Relaxed structures from a DFT study of interstitial Cr in GaAl7N8 (Cm)

They can include metastable forms and reference structures, such as a clean host or a free molecule. Learned potentials proposed many of the starting structures, and made any amorphous part.

A periodic cell (Al28CrGa4N32, charge -2, atomic moments summing to 3.2 μB), relaxed in r2SCAN with forces of up to 0.20 eV/Å left:
65
Lattice="-5.0094 -6.2314 -5.3961 5.0094 -6.2314 5.3961 -5.0098 -6.2314 5.3975" pbc="T T T"
Al -4.929 -7.772 -2.655
Al -2.259 -3.143 -1.974
N -4.368 -9.355 -1.84
Al -2.48 -9.351 -1.797
N -4.418 -6.186 -1.802
Al -2.529 -6.185 -1.779
Al -4.979 -12.446 0.018
N -1.828 -12.393 -0.046
N -6.955 -9.352 0.013
Ga -5.011 -9.32 -0.017
N -1.876 -9.331 0.001
N -1.966 -6.202 0
Ga -0.044 -6.239 -0.044
N -1.847 -3.075 -0.031
Al -7.501 -10.926 0.888
N -4.372 -10.869 0.866
Al -2.485 -10.901 0.869
N 0.645 -10.891 0.871
Al -2.499 -7.772 0.868
N 0.605 -7.784 0.877
N -4.376 -7.746 0.859
Al -2.506 -4.632 0.893
N 0.572 -1.54 0.94
N 0.501 -4.7 0.951
N -4.026 -13.566 1.132
Al -5.046 -14.105 2.595
N -6.821 -10.98 2.638
Al -4.95 -10.96 2.643
Al -4.959 -7.738 2.631
N -1.893 -10.906 2.674
Al 0.028 -10.892 2.655
N -1.909 -7.804 2.673
Al -0.004 -7.809 2.657
N -1.9 -4.651 2.715
Al -0.02 -4.664 2.714
N -7.007 -13.965 2.783
N -1.785 -14.025 2.804
N 0.868 -9.373 3.161
Al -2.555 -9.363 3.545
N -4.482 -9.34 3.49
N -4.345 -6.213 3.519
N -4.376 -15.577 3.646
Al -2.503 -15.569 3.61
N -4.392 -12.479 3.571
Al -2.509 -12.469 3.591
Al 2.51 -6.268 3.605
Al -2.469 -6.232 3.58
N 0.597 -6.221 3.574
Cr 1.07 -8.493 4.873
Ga -4.936 -6.204 5.332
Al -4.979 -15.572 5.403
N -1.922 -12.461 5.395
Al -0.007 -12.442 5.378
Al -4.849 -9.353 5.374
N -2.475 -9.444 5.365
N -1.892 -6.26 5.399
Ga -0.557 -9.406 6.056
Al -2.518 -14.015 6.281
Al -2.645 -10.994 6.344
Al -2.515 -7.816 6.343
N 0.651 -11.059 6.353
Al 2.78 -7.66 6.402
N -1.814 -13.966 8.02
N -1.957 -10.944 8.123
Al -0.026 -10.843 8.07

A periodic cell (Al28CrGa4N32, charge -1, atomic moments summing to 0.8 μB), relaxed in r2SCAN with forces of up to 0.33 eV/Å left:
65
Lattice="-5.0094 -6.2314 -5.3961 5.0094 -6.2314 5.3961 -5.0098 -6.2314 5.3975" pbc="T T T"
Al -4.942 -7.8 -2.658
Al -2.367 -3.181 -1.928
N -4.359 -9.361 -1.832
Al -2.474 -9.355 -1.796
N -4.393 -6.231 -1.805
Al -2.499 -6.237 -1.805
N -6.976 -9.362 0.014
N -1.896 -9.358 0.002
Al 0.007 -9.358 0.022
Ga -5.02 -9.345 -0.008
N -1.984 -6.217 0.003
Ga -0.038 -6.21 0.045
N -1.93 -3.09 0.005
Al -0.008 -3.116 -0.005
Al -5.057 -12.491 0.05
Al -7.525 -10.924 0.904
N -4.398 -10.906 0.895
Al -2.517 -10.928 0.878
N 0.607 -10.925 0.863
N -4.381 -7.756 0.88
Al -2.504 -7.797 0.883
N 0.587 -7.804 0.907
Al -2.554 -4.64 0.89
N 0.567 -4.626 0.946
N 0.59 -1.59 0.927
N -4.176 -13.704 1.221
Al 0.02 -10.935 2.642
N -6.9 -14.028 2.706
N -6.83 -10.987 2.661
Al -4.958 -10.946 2.681
N -1.902 -10.924 2.685
Al -4.972 -7.782 2.653
N -1.938 -7.813 2.682
Al -0.04 -7.831 2.711
N -1.923 -4.661 2.697
Al -0.017 -4.672 2.717
Al -4.982 -13.98 2.78
N -1.796 -14.035 2.837
N 0.799 -9.432 3.237
N -4.367 -6.235 3.521
N 0.617 -6.187 3.546
Al 2.538 -6.194 3.512
N -4.414 -15.579 3.625
Al -2.516 -15.591 3.621
Al -2.492 -12.463 3.626
N -4.447 -9.35 3.575
Al -2.545 -9.367 3.571
Al -2.48 -6.24 3.584
N -4.376 -12.43 3.66
Cr 1.311 -7.918 4.652
Ga -5.002 -6.25 5.341
N -1.91 -12.463 5.412
Al -0.004 -12.458 5.388
N -2.12 -9.402 5.397
Ga -0.192 -9.348 5.371
N 3.073 -6.251 5.353
N -1.944 -6.241 5.399
Al -2.526 -14.024 6.293
Al -2.558 -10.941 6.316
N 0.568 -10.941 6.308
Al -2.52 -7.799 6.3
Al 2.652 -7.738 6.493
N -1.828 -14 8.028
N -1.871 -10.879 8.077
Al 0.02 -10.889 8.086

A periodic cell (Al28CrGa4N32, charge -1, atomic moments summing to 2.4 μB), relaxed in r2SCAN with forces of up to 0.47 eV/Å left:
65
Lattice="-5.0094 -6.2314 -5.3961 5.0094 -6.2314 5.3961 -5.0098 -6.2314 5.3975" pbc="T T T"
Al -4.953 -7.789 -2.679
Al -2.342 -3.148 -1.898
Al -2.464 -9.351 -1.812
N -4.356 -9.344 -1.846
N -4.394 -6.224 -1.811
Al -2.493 -6.231 -1.824
N -6.965 -12.437 0.004
Al -5.078 -12.396 0.026
N -1.855 -12.414 -0.016
N -6.977 -9.342 -0.002
Ga -5.024 -9.333 -0.025
N -1.887 -9.339 -0.014
Al -5.016 -6.288 -0.01
N -1.982 -6.22 -0.019
Ga -0.045 -6.217 0.012
N -1.871 -3.11 0.005
Al -7.525 -10.891 0.906
N -4.388 -10.865 0.892
Al -2.496 -10.899 0.884
N 0.623 -10.884 0.872
N -4.386 -7.786 0.883
Al -2.515 -7.792 0.864
N 0.587 -7.79 0.896
Al -2.536 -4.651 0.892
N 0.614 -1.586 0.929
N 0.549 -4.662 0.953
N -4.163 -13.601 1.148
Al 0.031 -10.907 2.647
N -6.88 -14.022 2.683
Al -4.961 -13.966 2.724
N -6.833 -10.96 2.662
Al -4.955 -10.925 2.675
N -1.887 -10.901 2.692
Al -4.962 -7.781 2.663
N -1.96 -7.795 2.661
Al -0.073 -7.795 2.678
N -1.909 -4.66 2.703
Al -0.008 -4.663 2.717
N -1.814 -14.022 2.78
N 0.806 -9.382 3.232
N -4.409 -15.57 3.589
Al -2.509 -15.575 3.596
Al -2.486 -12.456 3.608
N -4.369 -12.423 3.632
Al -2.534 -9.354 3.577
N -4.435 -9.347 3.573
N -4.357 -6.252 3.556
Al -2.484 -6.231 3.585
N 0.646 -6.176 3.572
Al 2.549 -6.227 3.59
Cr 1.029 -8.086 4.729
Al -4.996 -15.57 5.397
N -1.912 -12.48 5.404
N -2.205 -9.454 5.423
Al -4.965 -9.36 5.399
Ga -4.952 -6.231 5.372
Ga -0.298 -9.604 5.529
Al -2.527 -14.023 6.306
Al -2.598 -10.995 6.348
Al -2.494 -7.797 6.285
N 0.595 -11.103 6.389
Al 2.676 -7.702 6.395
N -1.821 -13.991 8.05
N -1.876 -10.903 8.094
Al 0.014 -10.932 8.13

A periodic cell (Al28CrGa4N32, charge -1, atomic moments summing to 2.4 μB), relaxed in r2SCAN with forces of up to 0.39 eV/Å left:
65
Lattice="-5.0094 -6.2314 -5.3961 5.0094 -6.2314 5.3961 -5.0098 -6.2314 5.3975" pbc="T T T"
Al -4.979 -7.821 -2.674
N -4.399 -9.366 -1.754
Al -2.514 -9.319 -1.792
N -4.427 -6.212 -1.807
Al -2.526 -6.207 -1.799
N -6.874 -12.414 0.042
Al -4.972 -12.417 0.023
N -2.2 -12.321 0.028
N -7.008 -9.321 -0.005
Ga -5.072 -9.337 0.02
N -1.929 -9.298 0.008
Al -0.026 -9.253 -0.005
N -1.992 -6.212 0.002
Ga -0.042 -6.235 -0.02
N -1.982 -3.129 0.027
Al -0.103 -3.219 0.069
Ga -0.283 -12.146 0.173
Al -7.55 -10.884 0.914
N -4.435 -7.755 0.898
Al -2.539 -7.761 0.916
N 0.602 -7.767 0.9
Al -2.542 -4.675 0.932
N 0.596 -4.726 0.919
N -4.467 -10.881 0.973
Al -2.608 -10.784 0.955
N 0.59 -10.65 1.008
N 0.832 -2.017 1.161
Al -4.977 -13.991 2.719
N -1.887 -13.995 2.693
N -6.932 -10.88 2.723
Al -5.033 -10.883 2.733
N -1.898 -10.871 2.707
Al -0.006 -10.843 2.746
Al -5.109 -7.761 2.65
N -1.85 -7.784 2.664
Al 0.023 -7.766 2.681
N -1.868 -4.621 2.696
Al 0.018 -4.646 2.702
N -6.85 -13.987 2.771
N -4.297 -6.177 3.312
N -4.417 -15.554 3.594
Al -2.515 -15.554 3.585
N -4.376 -12.437 3.56
Al -2.482 -12.431 3.593
N -4.397 -9.363 3.6
Al -2.476 -9.311 3.61
N 0.634 -9.297 3.573
Al 2.506 -9.317 3.604
Al -2.405 -6.201 3.569
N 0.563 -6.21 3.595
Al 2.461 -6.19 3.587
Cr -4.091 -7.529 4.752
N -1.909 -12.441 5.393
Al -0.01 -12.441 5.396
N -1.863 -9.375 5.39
Ga 0.046 -9.321 5.394
Al -2.539 -13.987 6.273
Al -2.52 -10.879 6.293
N 0.6 -10.911 6.293
N 0.611 -7.731 6.336
Al 2.513 -7.747 6.292
Al -2.367 -7.836 6.371
N -1.978 -13.986 8.07
N -1.915 -10.875 8.095
Al -0.004 -10.873 8.063

A periodic cell (Al28CrGa4N32, charge -2, atomic moments summing to 3.1 μB), relaxed in r2SCAN with forces of up to 0.33 eV/Å left:
65
Lattice="-5.0094 -6.2314 -5.3961 5.0094 -6.2314 5.3961 -5.0098 -6.2314 5.3975" pbc="T T T"
Al -5.019 -7.772 -2.655
Al -1.769 -3.114 -1.903
N -4.393 -9.343 -1.841
Al -2.504 -9.344 -1.803
N -4.447 -6.197 -1.799
Al -2.54 -6.157 -1.805
Ga -0.018 -12.418 -0.009
N -6.986 -9.343 0.008
Ga -5.044 -9.346 -0.019
N -1.897 -9.345 -0.005
Al 0.005 -9.343 0.026
Ga -0.011 -6.27 -0.009
N -1.924 -6.244 -0.038
N -1.736 -3.115 0.107
N -4.398 -10.93 0.833
Al -2.534 -10.918 0.832
N -4.398 -7.763 0.833
Al -2.533 -7.772 0.834
Al -7.513 -10.919 0.905
N 0.612 -10.851 0.957
N 0.614 -7.836 0.96
Al -2.366 -4.711 0.953
N 0.533 -4.742 0.985
N 0.525 -1.483 0.983
N -6.785 -11.018 2.593
Al -4.911 -10.991 2.624
N -2.034 -10.994 2.608
Al -4.912 -7.697 2.625
N -2.032 -7.694 2.609
Al -5.054 -14.054 2.673
N -6.989 -13.978 2.744
Al -0.094 -10.905 2.707
Al -0.093 -7.784 2.71
Al -0.003 -4.686 2.744
N -1.884 -14.034 2.766
N -1.876 -4.656 2.771
N -4.745 -9.344 3.482
Al -2.189 -9.344 3.546
N -4.422 -15.576 3.639
Al -2.533 -15.576 3.608
N -4.389 -12.512 3.579
Al -2.523 -12.485 3.599
N 0.564 -6.264 3.598
Al 2.469 -6.301 3.593
N -4.391 -6.175 3.579
Al -2.525 -6.202 3.599
N -0.28 -9.344 3.665
Cr 1.317 -9.376 4.726
N -2.692 -9.336 5.307
N -1.912 -12.422 5.392
Al 0.012 -12.43 5.392
Al -4.719 -9.345 5.402
N -1.916 -6.263 5.391
Al 0.007 -6.26 5.391
N 3.078 -6.22 5.361
Ga -0.518 -9.342 6.065
Al -2.502 -13.998 6.303
Al -2.598 -10.917 6.338
Al -2.611 -7.76 6.337
Al 2.627 -7.755 6.344
N 0.785 -11.083 6.374
N 0.762 -7.618 6.372
N -1.778 -13.905 7.993
N -1.983 -10.944 8.148
Al -0.045 -10.864 8.06

A periodic cell (Al28CrGa4N32, charge +2, atomic moments summing to 1.7 μB), relaxed in r2SCAN with forces of up to 0.29 eV/Å left:
65
Lattice="-5.0094 -6.2314 -5.3961 5.0094 -6.2314 5.3961 -5.0098 -6.2314 5.3975" pbc="T T T"
Al -4.964 -7.793 -2.649
Al -2.354 -3.303 -1.893
N -4.372 -9.364 -1.824
Al -2.484 -9.308 -1.803
Al -2.511 -6.267 -1.805
N -4.408 -6.22 -1.786
Al -7.515 -9.366 -1.748
Al -5.057 -12.409 0.021
N -6.971 -9.359 0.044
N -1.906 -9.353 -0.008
Ga -5.02 -9.347 0.008
Al -5.011 -6.242 0.013
N -1.959 -6.233 -0.011
N -1.941 -3.09 -0.008
Ga -0.008 -0.01 0
Al -7.536 -10.936 0.881
N -4.391 -10.933 0.917
Al -2.514 -10.896 0.899
N 0.589 -10.883 0.923
N -4.421 -7.764 0.933
Al -2.524 -7.796 0.889
N 0.601 -7.824 0.899
Al -2.508 -4.687 0.908
N 0.585 -4.645 0.92
N 0.58 -1.59 0.937
N -6.863 -11.015 2.641
Al -0.057 -7.789 2.624
N -6.902 -14.015 2.677
Al -5.004 -14.024 2.702
Al -4.968 -10.944 2.685
N -1.905 -10.906 2.701
Al -0.006 -10.911 2.705
Al -5.018 -7.786 2.706
N -1.928 -7.794 2.684
N -1.905 -4.671 2.708
Al -0.009 -4.666 2.702
N -1.844 -14.028 2.83
Al 2.613 -6.029 3.474
N -4.399 -15.571 3.594
N -4.363 -12.481 3.551
Al -2.479 -12.449 3.645
N -4.463 -9.358 3.59
Al -2.543 -9.344 3.566
N 0.654 -9.33 3.567
N -4.422 -6.225 3.559
Al -2.516 -6.238 3.58
N 0.628 -6.244 3.589
Cr 1.706 -7.81 4.504
Al -5.013 -15.583 5.387
Ga -5.022 -12.469 5.378
N -1.91 -12.452 5.439
Ga -0.095 -9.438 5.433
Al -5.004 -9.345 5.401
N -1.998 -9.336 5.365
N 2.997 -6.274 5.364
N -1.925 -6.243 5.374
Al -2.529 -14.017 6.304
N 0.622 -10.952 6.317
Al -2.536 -10.886 6.272
Al -2.526 -7.782 6.293
N 0.642 -7.774 6.29
Al 2.627 -7.81 6.519
N -1.848 -10.793 8.026
Al 0.045 -10.878 8.087
N -1.957 -14.007 8.155

A periodic cell (Al28CrGa4N32, charge +1, atomic moments summing to 0.8 μB), relaxed in r2SCAN with forces of up to 0.46 eV/Å left:
65
Lattice="-5.0094 -6.2314 -5.3961 5.0094 -6.2314 5.3961 -5.0098 -6.2314 5.3975" pbc="T T T"
Al -4.969 -7.796 -2.662
Al -2.397 -3.28 -1.9
Al -7.522 -9.361 -1.76
N -4.375 -9.358 -1.827
Al -2.487 -9.323 -1.797
Al -2.513 -6.263 -1.803
N -4.41 -6.231 -1.792
Al -5.032 -12.42 0.024
N -6.971 -9.363 0.03
Ga -5.02 -9.346 0.005
N -1.903 -9.35 -0.001
Al -5.008 -6.237 0.008
N -1.96 -6.236 -0.007
Ga -0.01 -6.232 -0.005
N -1.942 -3.105 -0.003
Al -0.01 -3.113 -0.001
Al -7.528 -10.939 0.883
N -4.391 -10.922 0.921
Al -2.512 -10.896 0.904
N 0.597 -10.892 0.912
N -4.412 -7.762 0.925
Al -2.516 -7.796 0.898
N 0.605 -7.822 0.898
Al -2.509 -4.682 0.905
N 0.595 -4.635 0.916
N 0.59 -1.593 0.929
N -6.864 -11.005 2.65
Al -0.029 -7.796 2.643
N -6.913 -14.021 2.693
Al -5.016 -14.021 2.72
Al -4.97 -10.938 2.691
N -1.911 -10.912 2.704
Al -0.012 -10.923 2.692
Al -5.021 -7.792 2.699
N -1.912 -7.797 2.69
N -1.913 -4.666 2.706
Al -0.014 -4.661 2.697
N -1.85 -14.029 2.809
N 0.638 -9.383 3.514
Al 2.575 -6.071 3.499
N -4.406 -15.577 3.601
N -4.37 -12.473 3.569
Al -2.485 -12.455 3.64
N -4.445 -9.355 3.593
Al -2.527 -9.346 3.577
N -4.411 -6.233 3.551
Al -2.502 -6.241 3.583
N 0.595 -6.205 3.572
Cr 1.665 -7.795 4.5
Al -5.009 -15.585 5.395
N -1.905 -12.451 5.43
Ga -0.033 -9.397 5.412
N -1.968 -9.336 5.373
N -1.913 -6.245 5.379
N 3.012 -6.247 5.387
Ga 4.995 -6.243 5.388
Al -2.521 -14.019 6.3
Al -2.52 -10.884 6.278
N 0.62 -10.947 6.315
Al -2.513 -7.787 6.296
N 0.624 -7.747 6.36
Al 2.59 -7.788 6.491
N -1.858 -10.822 8.046
N -1.94 -14.019 8.119
Al 0.036 -10.885 8.087

A periodic cell (Al56CrGa8N64, charge -2, atomic moments summing to 3.2 μB), relaxed in r2SCAN:
129
Lattice="-10.0192 -6.2314 0.0014 10.0192 -6.2314 -0.0014 -0.0004 -6.2314 10.7936" pbc="T T T"
Ga -4.999 -9.351 0.017
N -1.891 -9.347 0.022
Al 0.022 -9.349 0.006
N 3.045 -9.348 0.005
Ga 4.999 -9.348 0.015
N -6.914 -6.24 0.002
Al -5.014 -6.238 0.017
N -1.95 -6.242 0.032
Al 5.009 -6.222 0.004
N 8.053 -6.22 0.029
N -1.894 -3.121 0.02
Al 0.018 -3.107 0.017
N 3.078 -3.117 0.02
Al -2.486 -10.899 0.93
N 0.614 -10.91 0.877
Al 2.496 -10.925 0.893
Al -7.511 -7.787 0.913
N -4.387 -7.753 0.933
Al -2.495 -7.797 0.925
N 0.616 -7.78 0.868
Al 2.504 -7.768 0.889
N 5.654 -7.755 0.902
Al 7.54 -7.791 0.905
N -4.367 -4.709 0.918
Al -2.478 -4.675 0.916
Al 2.507 -4.672 0.91
N 5.639 -4.711 0.929
N 0.617 -4.631 0.933
N 0.618 -1.589 0.938
N 3.221 -7.74 2.635
N 3.209 -10.978 2.651
N -1.865 -10.896 2.711
Al 0.04 -10.895 2.676
Al -9.996 -7.787 2.706
N -6.907 -7.781 2.704
Al -5.013 -7.788 2.705
N -1.891 -7.809 2.708
Al 0.007 -7.798 2.653
Al 5.085 -7.762 2.679
N 8.137 -7.796 2.709
Al -4.938 -4.711 2.695
N -1.883 -4.679 2.72
Al 0.026 -4.659 2.706
N 3.118 -4.679 2.693
Al 5.008 -4.674 2.694
N 0.859 -9.366 3.169
Al 2.703 -9.372 3.42
N 5.692 -6.215 3.548
N 0.599 -12.463 3.59
Al 2.504 -12.461 3.593
Al -2.445 -12.45 3.608
Al -2.53 -9.363 3.594
Al 7.527 -9.351 3.6
Al -7.463 -9.348 3.616
N -4.453 -9.348 3.551
N 5.619 -9.348 3.586
N -4.343 -6.251 3.577
Al -2.449 -6.257 3.63
N 0.624 -6.205 3.578
Al 2.532 -6.245 3.588
N 0.645 -3.104 3.56
Cr 1.032 -8.473 4.874
Ga 0.006 -15.552 5.393
Ga -4.965 -12.463 5.373
N -1.914 -12.481 5.423
Al 0.01 -12.473 5.399
Ga 5.006 -12.451 5.404
N 3.068 -12.441 5.382
Al -4.881 -9.356 5.416
N -2.44 -9.444 5.411
N 8.062 -9.353 5.398
N -6.862 -9.33 5.407
N 3.124 -9.306 5.363
Al 5.029 -9.347 5.394
N -1.889 -6.245 5.438
Al 0.031 -6.182 5.434
N 3.159 -6.168 5.352
Ga -0.546 -9.438 6.083
Al -2.492 -14.037 6.318
N 0.625 -13.994 6.316
Al 2.529 -14.014 6.295
Al -7.492 -10.887 6.297
Al 2.479 -10.875 6.282
N 5.637 -10.859 6.323
Al 7.531 -10.916 6.32
N 5.631 -7.831 6.334
N 0.623 -4.622 6.313
N 0.651 -11.089 6.368
Al -2.631 -10.992 6.385
N -4.488 -10.936 6.396
N -4.437 -7.776 6.36
Al -2.531 -7.806 6.366
Al 2.719 -7.652 6.41
N 0.943 -7.333 6.534
Al -0.047 -7.893 8.006
Al -4.943 -14.033 8.146
N -1.897 -14.023 8.113
Al 0.015 -13.995 8.096
N 3.091 -14.011 8.109
Al 4.995 -14.006 8.123
N -6.947 -10.914 8.123
N 3.124 -10.877 8.081
Al 5.011 -10.891 8.1
N 8.132 -10.907 8.11
Al -0.042 -10.827 8.086
Al 0.025 -4.703 8.1
N -1.976 -10.951 8.167
Al -5.055 -10.929 8.151
N 3.22 -7.801 8.185
N -1.998 -7.743 8.188
Al -2.454 -15.589 9.012
N 0.581 -15.571 8.993
Al 2.479 -15.574 8.992
Al -7.551 -12.492 8.996
N -4.41 -12.475 9.036
Al -2.519 -12.486 9.04
N 0.604 -12.426 8.954
Al 2.496 -12.43 8.975
N 5.578 -12.435 9.011
Al 7.484 -12.434 9.03
N -4.425 -9.353 8.975
N 5.676 -9.363 8.981
Al -2.52 -9.346 9.012
Al 2.513 -9.343 9.011
N 0.585 -6.266 8.98
N 0.646 -9.347 9.074
Ga 0.001 -12.437 10.773
N 3.104 -12.446 10.78
Ga -0.014 -6.249 10.774

A periodic cell (Al56CrGa8N64, charge -1, atomic moments summing to 2.4 μB), relaxed in r2SCAN with forces of up to 0.14 eV/Å left:
129
Lattice="-10.0192 -6.2314 0.0014 10.0192 -6.2314 -0.0014 -0.0004 -6.2314 10.7936" pbc="T T T"
N -1.898 -9.349 0.009
Al 0.013 -9.345 0.011
N 3.048 -9.345 0.003
Ga 5.003 -9.344 0.004
N -6.907 -6.23 0.011
Al -5.01 -6.229 0.008
N -1.96 -6.231 0.007
Ga -0.007 -6.222 0.008
Al 5.021 -6.234 0
Ga 10.008 -6.235 0.011
Al 0.014 -3.109 -0.001
N 3.053 -3.121 0.004
Ga 5.003 -3.124 0
Al -2.491 -10.903 0.91
N 0.617 -10.897 0.889
Al 2.503 -10.911 0.905
Al -7.504 -7.785 0.911
N -4.413 -7.76 0.917
Al -2.527 -7.795 0.892
N 0.599 -7.792 0.896
Al 2.495 -7.779 0.913
N 5.655 -7.76 0.905
Al 7.536 -7.795 0.899
N -4.377 -4.704 0.916
Al -2.489 -4.668 0.906
Al 2.512 -4.68 0.908
N 5.636 -4.709 0.92
N 0.619 -4.627 0.916
N 0.621 -1.593 0.925
N 3.177 -10.96 2.673
Al -4.994 -10.904 2.696
N -1.876 -10.894 2.704
Al 0.036 -10.901 2.667
Al -10.004 -7.79 2.698
N -6.908 -7.787 2.705
Al -5.01 -7.789 2.703
N -1.963 -7.792 2.676
Al -0.078 -7.784 2.663
N 3.205 -7.755 2.655
Al 5.068 -7.774 2.684
N 8.133 -7.795 2.697
Al -4.968 -4.693 2.694
N -1.888 -4.671 2.702
Al 0.025 -4.661 2.699
N 3.139 -4.661 2.687
N 0.804 -9.361 3.222
Al 2.656 -9.37 3.499
Al -2.459 -12.457 3.596
N 0.592 -12.466 3.6
Al 2.503 -12.465 3.595
Al -2.531 -9.351 3.597
Al -7.484 -9.349 3.604
N -4.433 -9.348 3.591
N 5.614 -9.35 3.593
Al 7.516 -9.35 3.592
N -4.382 -6.24 3.569
Al -2.494 -6.234 3.603
N 0.649 -6.176 3.571
Al 2.55 -6.22 3.579
N 5.678 -6.221 3.55
N 0.635 -3.102 3.554
Cr 1.007 -8.085 4.71
Ga -4.978 -12.464 5.381
N -1.917 -12.489 5.409
Al -0.006 -12.522 5.408
N 3.041 -12.455 5.397
Ga 4.994 -12.454 5.403
Al -4.985 -9.36 5.411
N -2.201 -9.446 5.441
Al 5.02 -9.351 5.402
N -6.903 -9.343 5.404
N 3.127 -9.346 5.404
N 8.054 -9.347 5.391
Ga 10.013 -9.337 5.383
N -1.972 -6.202 5.415
Al -0.083 -6.17 5.428
N 3.135 -6.187 5.377
Ga -0.286 -9.592 5.546
Al -2.505 -14.037 6.311
N 0.615 -14.017 6.326
Al 2.507 -14.026 6.302
Al -7.524 -10.905 6.298
Al 2.464 -10.885 6.297
N 5.613 -10.867 6.332
Al 7.494 -10.891 6.317
N -4.419 -7.812 6.33
Al -2.52 -7.793 6.298
N 5.625 -7.828 6.334
N 0.597 -4.644 6.315
N 0.584 -11.102 6.415
Al -2.593 -10.987 6.357
N -4.45 -10.904 6.364
Al 2.657 -7.708 6.397
N 0.828 -7.394 6.539
Al -4.962 -14.03 8.134
N -1.902 -14.022 8.106
Al 0.005 -14.022 8.103
N 3.101 -14.025 8.102
Al 4.999 -14.023 8.102
Al -10.004 -10.91 8.102
N -6.933 -10.904 8.111
Al -5.04 -10.913 8.125
N -1.912 -10.923 8.121
Al -0.01 -10.938 8.149
N 3.101 -10.899 8.098
Al 4.999 -10.904 8.101
N 8.128 -10.914 8.1
N -1.888 -7.791 8.089
Al 0.032 -7.749 8.12
N 3.186 -7.796 8.178
Al -2.471 -15.593 9.004
N 0.585 -15.575 9.001
Al 2.483 -15.577 8.997
Al -7.514 -12.464 9.012
N -4.406 -12.46 9.013
Al -2.513 -12.47 9.012
N 0.623 -12.48 8.986
Al 2.514 -12.462 8.997
N 5.601 -12.465 8.991
Al 7.509 -12.468 8.985
N 5.657 -9.366 8.969
N -4.392 -9.349 8.96
Al -2.492 -9.346 8.992
N 0.595 -9.348 8.995
Al 2.5 -9.35 8.998
N 0.619 -6.208 9.018
N 3.114 -12.46 10.791
N 8.056 -12.465 10.79
N -1.893 -9.348 10.791

A periodic cell (Al28CrGa4N32, charge -2, atomic moments summing to 3.1 μB), relaxed in r2SCAN with forces of up to 0.35 eV/Å left:
65
Lattice="-5.0094 -6.2314 -5.3961 5.0094 -6.2314 5.3961 -5.0098 -6.2314 5.3975" pbc="T T T"
Al -4.919 -7.866 -2.78
N -4.761 -6.222 -1.917
Al -2.134 -6.223 -1.863
N -4.393 -9.389 -1.83
Al -2.526 -9.363 -1.808
N -2.665 -6.227 -0.108
Al -5.004 -12.453 0.018
N -1.975 -12.457 -0.002
Ga -5.027 -9.375 -0.022
N -6.941 -9.345 -0.042
N -1.914 -9.304 -0.016
Al -4.709 -6.224 -0.008
N -1.906 -3.143 -0.015
Ga -0.508 -6.225 0.693
Al -7.545 -10.879 0.826
N 0.609 -10.869 0.824
N 0.609 -1.571 0.825
N -4.395 -10.939 0.937
Al -2.502 -10.88 0.891
Al -2.603 -7.805 0.929
Al -2.591 -4.647 0.932
N 0.765 -7.955 0.969
N -4.476 -7.849 0.972
N 0.786 -4.48 0.973
N -7.04 -14.107 2.599
N -1.79 -14.119 2.591
N -7.04 -10.802 2.6
N -1.786 -10.788 2.585
Al 0.093 -10.811 2.615
Al -5.1 -14.029 2.681
Al -5.098 -10.88 2.682
Al -5.017 -7.792 2.731
N -1.98 -7.825 2.737
Al -0.044 -7.745 2.667
Al -0.044 -4.704 2.661
N -1.982 -4.621 2.745
Al -1.766 -12.453 3.503
N -4.39 -6.224 3.547
N -4.447 -15.538 3.587
Al -2.543 -15.498 3.585
N -5.248 -12.457 3.589
N -4.446 -9.367 3.586
Al -2.541 -9.413 3.585
N 0.621 -9.29 3.566
Al 2.488 -9.314 3.589
Al -2.501 -6.224 3.585
N 0.592 -6.224 3.634
Al 2.479 -6.221 3.598
Cr -3.705 -12.424 4.724
Al -5.003 -15.538 5.38
Al -4.995 -9.37 5.383
N -1.92 -9.324 5.35
Ga -0.008 -9.303 5.375
N -1.899 -6.222 5.386
Ga 4.976 -6.221 5.365
N -1.739 -12.451 5.503
Al -2.535 -7.797 6.222
Al -2.385 -14.041 6.337
Al -2.368 -10.855 6.342
Al 2.508 -7.801 6.29
N 0.616 -7.736 6.334
N 0.541 -10.832 6.368
Al 0 -10.884 8.128
N -1.882 -13.996 8.155
N -1.874 -10.91 8.159

A periodic cell (Al28CrGa4N32, charge -2, atomic moments summing to 3.3 μB), relaxed in r2SCAN with forces of up to 0.31 eV/Å left:
65
Lattice="-5.0094 -6.2314 -5.3961 5.0094 -6.2314 5.3961 -5.0098 -6.2314 5.3975" pbc="T T T"
Al -5.061 -7.833 -2.735
Al -2.764 -6.193 -1.973
N -4.605 -6.214 -1.95
Al -2.525 -9.374 -1.806
N -4.414 -9.297 -1.744
N -2.643 -6.343 -0.127
N -6.928 -12.477 0.021
Al -5.016 -12.478 0.048
N -1.961 -12.48 0.038
Ga -0.025 -12.458 0.005
Ga -5.07 -9.369 0.046
N -1.935 -9.367 0.015
N -6.995 -9.34 0.007
Al -0.004 -9.331 -0.001
Al -4.802 -6.263 -0.017
N -1.899 -3.17 0.004
Al 0.021 -3.164 0.028
Ga -0.039 -5.872 0.842
Al -7.544 -10.895 0.873
N -4.444 -10.942 0.945
Al -2.561 -10.923 0.917
N 0.588 -10.866 0.88
N 0.696 -7.888 0.931
Al -2.628 -7.845 0.943
Al -2.465 -4.776 0.913
N 0.588 -1.566 0.89
N -4.512 -7.843 1.017
N 0.918 -4.253 1.21
Al -4.946 -14.136 2.527
Al -0.077 -10.852 2.633
N -1.918 -14.071 2.684
N -6.934 -14.046 2.661
N -6.971 -10.901 2.659
N -1.944 -10.885 2.685
N -1.958 -7.811 2.717
Al -0.037 -7.68 2.654
Al -5.04 -10.984 2.756
Al -5.049 -7.832 2.768
Al -0.038 -4.656 2.818
N -1.987 -4.635 2.797
N -4.294 -12.584 3.276
N 0.602 -9.331 3.494
N -4.441 -15.603 3.589
Al -2.559 -15.56 3.623
Al -2.479 -12.483 3.594
N -4.438 -9.4 3.629
Al -2.542 -9.367 3.598
Al 2.488 -9.358 3.59
N -4.391 -6.272 3.579
Al -2.503 -6.24 3.611
Al 2.5 -6.234 3.638
N 0.631 -6.213 3.717
Cr -5.788 -13.114 4.5
Ga 0.019 -9.388 5.313
N -1.837 -12.453 5.397
N -1.9 -9.332 5.351
N 0.64 -7.825 6.204
Al -2.467 -13.992 6.307
Al -2.341 -10.877 6.337
N 0.584 -10.904 6.348
Al -2.536 -7.828 6.269
Al 2.516 -7.839 6.29
N -1.919 -14.017 8.145
Al 0.032 -10.941 8.121
N -1.834 -10.937 8.171
